First-principles data

Q: What does r²SCAN give for Sr2PdAuAl4 (Amm2, #38)?
A: The mean Bader atomic volume of strontium is 20.6 Å3, the mean Bader atomic volume of palladium is 34.4 Å3, the mean Bader atomic volume of gold is 37.7 Å3 and the mean Bader atomic volume of aluminum is 17.3 Å3.

Q: What does r²SCAN give for Mn3Al9Ge (P6_3/mmc, #194)?
A: The mean Bader atomic volume of manganese is 19.7 Å3, the mean Bader atomic volume of aluminum is 12.7 Å3 and the mean Bader atomic volume of germanium is 17.9 Å3.

Task: estimate the r2SCAN+rVV10 result for Hf5Bi4 (I4/m, #87).
Answer: heat of formation -0.23 eV per atom

Q: What does r2SCAN+U give for CaNiOs2O8 (Cmmm, #65)?
A: The max. atomic-sphere spin moment ms is 1.68 Bohr magnetons.